Calculations on a surface Zr atom (bonded to 6 O, and to O of the adsorbate; 1.1 Å below the adsorbate-free surface's top heavy atom) beside the adsorbed product of the step O-H* + MoO2Cl2 → O-MoO2Cl* + HCl on monoclinic ZrO<sub>2</sub>(001) hydroxylated to 7.5 bridged OH groups/nm² (coverage 0.93 per nm²) with r²SCAN on r²SCAN+rVV10 geometries (remark: the product may have lower forms) yield a ground-state Bader charge of Zr of 2.66 e and a QTAIM charge of Zr in the presence of the core hole, including the hole's charge of 2.72 e.